compound & case & method & remark & activation energy from the adsorbed state [eV] & E$_{TS}$ − E(separated reactants) [eV] & energy barrier of the reverse surface reaction, from adsorbed products [eV] & overall energy barrier including desorption (largest rise from any state to a later one) [eV] \\
\hline
α-cristobalite SiO$_{2}$(101) with 4.9 single Si-OH groups per nm² & reaction O-H* + SiMe3(NMe2) + NH3 → O-SiMe3* + HNMe2 + NH3 (first ligand exchange), in-plane supercell area 1.63 nm² & r2SCAN+rVV10 & this method missed its lab check on barriers; the saddle covers only part of the step & 0.83 & -0.82 & 1.39 & 1.29 \\